DFT results

[r²SCAN+rVV10] P4_2/mnm FeF2(001)/P-4m2 InGaSb2(001) [zincblende (100)]: W_sep = 0.85 J/m2, shortest nearest-neighbour distance across the interface = 2.31 angstrom, interface dipole = -0.21 eV
[r²SCAN+rVV10] P-3m1 ZrS2(0001)/Pnma GeS(100): W_sep = 0.32 J/m2, shortest nearest-neighbour distance across the interface = 3.17 angstrom, interface dipole = 0.41 eV